At the r2SCAN meta-GGA level, Nb3VCu8 [C2/m] shows a mean distance from Nb to its 12 nearest neighbours of 2.680 Å and a mean distance from V to its 12 nearest neighbours of 2.629 Å.

According to r2SCAN meta-GGA, Zr7NbNi [Fmm2] has a mean distance from Nb to its 12 nearest neighbours of 3.054 Å.